Computed values

compound  symmetry  theory  remark  computed smallest direct gap [eV]
SrAgSb  P63/mmc, No. 194  PBE0  doubtful  1.798